Within MS1, Ni1 Y2 Zn1 (space group Fm-3m) is found to have a N(E) within ~0.2 eV of E_F of 0.575 states/eV per atom and a Fermi-surface average of v_F of 4.326 10⁵ m/s.
Within vdW-DF2, Np2Pt2In (space group P4/mbm) (remark: not the ground state) is found to have a N(E) within ~0.2 eV of E_F of 1.460 states/eV per atom, a spin polarization near the Fermi level of 59.08 % and a highest spin magnetic moment among all atomic sites of 3.550 Bohr magnetons.
As2 Ba1 Ni1 V1 (100) (space group I-4m2) (7.9 Å thick film) was studied in PBEsol, where its N(E) within ~0.2 eV of E_F equals 0.503 states/eV per atom, its spin polarization near the Fermi level equals 70.74 % and its highest spin magnetic moment among all atomic sites equals 1.561 Bohr magnetons.
Within PBEsol, a (110) film of CrMnIrSi (about 8 Å thick, with V for the outermost Cr) (remark: doubtful) is found to have a N(E) within ~0.2 eV of E_F of 0.782 states/eV per atom, a spin polarization near the Fermi level of 13.41 % and a highest spin magnetic moment among all atomic sites of 3.072 Bohr magnetons.